hexagonal MnAu5 (space group P-62m), 3 GPa
functional: DFT (r2SCAN)
lattice parameter a: 4.967 Å
unit-cell parameter c: 4.744 Å
D_calc: 17.03 g/cm^3
average nearest-neighbour interatomic distance: 2.840 Å
distance from manganese to the closest atom in its first coordination shell: 2.868 Å
maximum distance from Mn to its first-shell neighbors: 2.874 Å

tetragonal Mn2AlIn (space group P4/mmm)
functional: optB88-vdW
N(E) within ~0.4 eV of EF: 0.692 states/eV per atom
spin polarization near the Fermi level: -35.98 %
maximum site-projected spin moment: 2.749 μ_B

tetragonal Ta2HfW5 (space group P-4m2)
functional: revTPSS
heat of formation: -0.02 eV per atom

rhombohedral Mg3CdSe4 (space group R-3m)
functional: hybrid DFT (HSE06)
theoretical electronic band gap: 1.92 eV